DFT results

Within GGA-PBE, the C-doped Nb Σ3(111) grain boundary is found to have a grain boundary segregation energy of -0.498 eV per solute, an embrittling potency of -0.758 eV per solute, a segregation energy of the most weakly bound segregant of -0.498 eV and a GB excess volume of 0.266 Å. the Σ5(310) symmetric tilt grain boundary of Cu doped with Y was studied in our DFT code (PBE), where its grain boundary segregation energy equals -2.04 eV per solute, its embrittling potency equals -0.662 eV per solute, its segregation energy of the most weakly bound segregant equals -2.04 eV and its GB excess volume equals 1.37 Å. Within VASP (PBEsol), the Σ5(310) grain boundary in nickel with co-segregated boron and zirconium is found to have a grain boundary segregation energy of -1.62 eV per solute and an embrittling potency of -0.595 eV per solute. the Σ5(210) symmetric tilt grain boundary of Fe doped with B was studied in VASP (PBEsol), where its grain boundary segregation energy equals -2.73 eV per solute, its embrittling potency equals -1.07 eV per solute, its segregation energy of the most weakly bound segregant equals -2.73 eV and its GB excess volume equals 0.457 Å. Within our DFT code (PBE), the Si-doped Ta Σ3(111) grain boundary is found to have a grain boundary segregation energy of -2.03 eV per solute, an embrittling potency of -0.603 eV per solute, a segregation energy of the most weakly bound segregant of -2.03 eV and a GB excess volume of 0.496 Å. Ru Σ7(21-30) GB + B + Y was studied in GGA-PBE, where its grain boundary segregation energy equals -2.32 eV per solute, its segregation energy of the most weakly bound segregant equals -1.32 eV and its GB excess volume equals 1.14 Å.